DFT results

wurtzite aluminium nitride, Ru(Al) defect, net spin 1 μB at charge +2 and 0 μB at charge +1 by r²SCAN (remark: such energies were too low in their lab check) => vertical emission energy for radiative capture of an electron by the defect in charge state +2 3.82 eV, vertical photoionisation energy for hole release from charge state +2 1.08 eV
wurtzite GaN [P63mc], interstitial N, net spin 2 μB at charge +1 and 1 μB at charge 0 by r²SCAN (remark: such energies were too low in their lab check) => vertical emission energy for radiative capture of an electron by the defect in charge state +1 0.07 eV, Franck-Condon photoionization energy for electron release from charge 0 1.83 eV, vertical PL energy, valence band hole captured by the defect at q = 0 0.53 eV, vertical photoionisation energy for hole release from charge state +1 2.30 eV
monoclinic hafnium(IV) oxide, H(i) defect, net spin 1 μB at charge 0 and 0 μB at charge -1 by r²SCAN (remark: one charge is never the lowest (negative U); the host also self-traps holes; such energies were too low in their lab check) => vertical PL energy, valence band hole captured by the defect at q = -1 0.50 eV, vertical photoionisation energy for hole release from charge state 0 3.90 eV
monoclinic ZrO2 [P21/c], Ru on Zr's site, net spin 2 μB at charge 0 and 1 μB at charge -1 by HSE06 (remark: such energies were too low in their lab check) => vertical emission energy for radiative capture of an electron by the defect in charge state 0 1.66 eV, Franck-Condon photoionization energy for electron release from charge -1 3.36 eV